Simulation summary

Task: estimate the HSE06 on r²SCAN geometries result for an O atom (bonded to 2 Ga and 1 Zn; 3.63 Å from the defect) at interstitial H (charge -1; as a hydroxyl; nearest metals Ga at 2.2 Å, Ga at 2.3 Å, Ga at 2.6 Å, Zn at 2.7 Å and Ga at 2.8 Å) in amorphous InGaZnO₄ quenched at 270 K/ps (remark: such values missed their lab check; a learned potential made the glass; metals trap two of the electrons, and in HSE06 such forms are almost never as stable as charge +1; includes a lasting rearrangement of the glass).
Answer: ¹⁷O quadrupolar coupling constant C_Q 3.97 MHz

Task: estimate the HSE06 on r²SCAN geometries result for an O atom (bonded to 2 Ga and 1 Zn at 1.82 to 2.00 Å) in a-Ga-Zn-O (cation ratio Ga:Zn = 2:1) (quenched, defect-free, sample ID 2) (remark: such values missed their lab check; a learned potential made the glass).
Answer: ¹⁷O quadrupolar coupling constant C_Q 5.55 MHz

Task: estimate the LAK on r²SCAN geometries result for an O atom (bonded to 2 Ga and 1 Zn; 2.23 Å from the defect) at interstitial H (charge -1; as H on metal; nearest metals Zn at 1.8 Å, In at 1.8 Å, Ga at 2.5 Å, Ga at 3.1 Å and In at 3.2 Å) in amorphous In-Ga-Zn-O (In:Ga:Zn = 2:2:1) (remark: such values missed their lab check; a learned potential made the glass; usually not the lowest form at this charge).
Answer: ¹⁷O quadrupolar coupling constant C_Q 5.27 MHz

Q: What does HSE06 on r²SCAN geometries give for an O atom (bonded to 2 In and 2 Zn; 3.06 Å from the defect) at an O vacancy (charge 0; the missing O was bonded to 2 In and 1 Zn; nearest metals Zn at 1.7 Å, In at 1.7 Å, In at 2.1 Å, In at 3.2 Å and In at 3.4 Å) in a-In-Zn-O (cation ratio In:Zn = 1:1) (remark: such values missed their lab check; a learned potential made the glass)?
A: The ¹⁷O quadrupolar coupling constant C_Q is -1.38 MHz.

Task: estimate the r2SCAN result for an O atom (bonded to 1 In and 2 Ga; 2.84 Å from the defect) at an O vacancy (charge 0; the missing O was bonded to 2 In and 1 Ga; nearest metals Ga at 1.6 Å, In at 2.0 Å, In at 2.2 Å, Ga at 3.0 Å and In at 3.5 Å) in amorphous In-Ga oxide (In:Ga = 3:1) (remark: such values missed their lab check; a learned potential made the glass).
Answer: ¹⁷O quadrupolar coupling constant C_Q 6.40 MHz and EFG asymmetry parameter η 0.33

Q: What does r2SCAN give for an O atom (bonded to 2 In and 1 Ga; 1.76 Å from the defect) at interstitial H (charge -1; as a hydroxyl; nearest metals In at 2.6 Å, In at 2.7 Å, In at 2.9 Å, In at 2.9 Å and Ga at 3.2 Å) in amorphous In-Ga-Zn-O (In:Ga:Zn = 3:2:1) (remark: such values missed their lab check; a learned potential made the glass; it may ionize in a larger cell; metals trap two of the electrons, and in HSE06 such forms are almost never as stable as charge +1)?
A: The ¹⁷O quadrupolar coupling constant C_Q is 4.90 MHz and the EFG asymmetry parameter η is 0.05.

Task: estimate the r2SCAN result for an O atom (bonded to 4 In; 3.63 Å from the defect) at an O vacancy holding two H (charge +2; as one H on metal and a hydroxyl; the missing O was bonded to 4 In; nearest metals In at 2.1 Å, In at 2.5 Å, In at 2.8 Å, In at 2.9 Å and In at 3.5 Å) in amorphous In2O3 (remark: such values missed their lab check; a learned potential made the glass).
Answer: ¹⁷O quadrupolar coupling constant C_Q -1.78 MHz and EFG asymmetry parameter η 0.41

Task: estimate the LAK on r²SCAN geometries result for an O atom (bonded to 1 Ga and 3 Zn; 3.74 Å from the defect) at interstitial H (charge +1; as a hydroxyl; nearest metals Ga at 2.3 Å, Zn at 2.5 Å, In at 2.6 Å, In at 2.9 Å and Ga at 2.9 Å) in amorphous In-Ga-Zn-O (In:Ga:Zn = 1:3:6) (remark: such values missed their lab check; a learned potential made the glass; the sign means little, as η is near 1).
Answer: ¹⁷O quadrupolar coupling constant C_Q 1.82 MHz

Q: What does LAK on r²SCAN geometries give for an O atom (bonded to 2 In and 2 Zn at 2.01 to 2.16 Å) in a-In-Zn-O (cation ratio In:Zn = 1:3) (quenched, defect-free, sample ID 3) (remark: such values missed their lab check; a learned potential made the glass)?
A: The ¹⁷O quadrupolar coupling constant C_Q is -1.90 MHz.

Q: What does LAK on r²SCAN geometries give for an O atom (bonded to 4 Zn; 3.90 Å from the defect) at interstitial H (charge +1; as a hydroxyl; nearest metals Ga at 2.4 Å, Zn at 2.5 Å, Zn at 2.5 Å, Zn at 2.6 Å and Zn at 2.8 Å) in a-Ga-Zn-O (cation ratio Ga:Zn = 1:2) (remark: such values missed their lab check; a learned potential made the glass; includes a lasting rearrangement of the glass)?
A: The ¹⁷O quadrupolar coupling constant C_Q is 3.69 MHz.

Q: What does r2SCAN give for an O atom (bonded to 2 In and 1 Zn; 3.21 Å from the defect) at an O vacancy holding one H (charge +1; as H on metal; the missing O was bonded to 3 In and 1 Zn; nearest metals Zn at 1.8 Å, In at 2.1 Å, In at 2.3 Å, In at 2.6 Å and In at 3.4 Å) in a-In-Zn-O (cation ratio In:Zn = 2:1) (remark: such values missed their lab check; a learned potential made the glass)?
A: The ¹⁷O quadrupolar coupling constant C_Q is 2.81 MHz and the EFG asymmetry parameter η is 0.06.

Task: estimate the HSE06 on r²SCAN geometries result for an O atom (bonded to 3 In at 2.08 to 2.15 Å) in amorphous In-Ga-Zn-O (In:Ga:Zn = 10:1:1) (quenched, defect-free, sample ID 1) (remark: such values missed their lab check; a learned potential made the glass).
Answer: ¹⁷O quadrupolar coupling constant C_Q 3.70 MHz

Task: estimate the r2SCAN result for an O atom (bonded to 3 In and 1 Ga; to 2 In and 1 Ga without the defect; 3.79 Å from the defect) at interstitial H (charge -1; as a hydroxyl; nearest metals In at 2.2 Å, Zn at 2.4 Å, Zn at 2.5 Å, In at 2.5 Å and In at 2.9 Å) in amorphous In-Ga-Zn-O (In:Ga:Zn = 5:1:6) (remark: such values missed their lab check; a learned potential made the glass; metals trap two of the electrons, and in HSE06 such forms are almost never as stable as charge +1; includes a lasting rearrangement of the glass).
Answer: ¹⁷O quadrupolar coupling constant C_Q -3.47 MHz and EFG asymmetry parameter η 0.11

Q: What does HSE06 on r²SCAN geometries give for an O atom (bonded to 1 In, 1 Ga and 2 Zn; 3.32 Å from the defect) at interstitial H (charge -1; as a hydroxyl; nearest metals Ga at 2.5 Å, Zn at 2.7 Å, In at 2.8 Å, Ga at 3.4 Å and Zn at 3.6 Å) in amorphous In-Ga-Zn oxide (In:Ga:Zn = 1:1:4) (remark: such values missed their lab check; a learned potential made the glass; metals trap two of the electrons, and in HSE06 such forms are almost never as stable as charge +1; includes a lasting rearrangement of the glass)?
A: The ¹⁷O quadrupolar coupling constant C_Q is -2.26 MHz.

Q: What does LAK on r²SCAN geometries give for an O atom (bonded to 2 In, 1 Ga and 1 Zn; 3.72 Å from the defect) at an O vacancy holding two H (charge 0; as two H on metals; the missing O was bonded to 4 In; nearest metals In at 2.1 Å, In at 2.2 Å, In at 2.6 Å, In at 2.6 Å and In at 3.3 Å) in amorphous In-Ga-Zn-O (In:Ga:Zn = 4:2:3) (remark: such values missed their lab check; a learned potential made the glass)?
A: The ¹⁷O quadrupolar coupling constant C_Q is 3.14 MHz.

Task: estimate the LAK on r²SCAN geometries result for an O atom (bonded to 3 In and 1 Zn; 3.95 Å from the defect) at an O vacancy holding one H (charge +1; as H on metal; the missing O was bonded to 2 In and 1 Ga; nearest metals In at 2.1 Å, In at 2.4 Å, Zn at 2.6 Å, Ga at 2.7 Å and Zn at 3.1 Å) in amorphous In-Ga-Zn oxide (In:Ga:Zn = 2:1:1) (remark: such values missed their lab check; a learned potential made the glass).
Answer: ¹⁷O quadrupolar coupling constant C_Q -2.31 MHz